DFT results

asymmetric Σ9 [1-10] (11 11 -1)//(-1-11) tilt boundary in face-centered cubic iridium / PBEsol + spin-orbit coupling + Landauer transport (remark: the same calculation in r2SCAN missed its lab check) / resistance–area product (RA): 0.621 fΩ m² / average reflection probability R for electrons incident from the (11 11 -1) grain: 55.0 % / average reflection probability R for electrons incident from the (-1-11) grain: 52.3 % / areal Landauer conductance: 0.8640 ×10¹⁵ S/m²